Compound & Symmetry & Case & Theory & Remark & Result \\
\hline
ZrSnS$_3$Se & P3m1 & using the VSnS$_3$Se cell parameters & PBE+D3(BJ) & - & ⟨d$_{NN}$⟩ 2.545 Å; Zr-site bond length averaged over the 6 nearest neighbours 2.581 Å \\
AgCo2Ni & I4/mmm & - & EAM (force field) & - & incompressibility 147 GPa \\
CTi2O6 & C2 & - & MACE-MPA-0+D3(BJ) (machine-learned potential) & - & incompressibility 35 GPa \\
GeSiO$_4$ & Cmmm & - & PBE & without LO-TO splitting & highest Γ-point phonon frequency 846 cm-1 \\